DFT results

CuAl5 (P-3m1) by hybrid DFT (HSE06) (remark: without LO-TO splitting) -> highest optical phonon frequency at Γ 324 1/cm
pyrochlore lutetium hafnate by r2SCAN+D3(BJ)-ATM (remark: without LO-TO splitting) -> highest optical phonon frequency at Γ 815 1/cm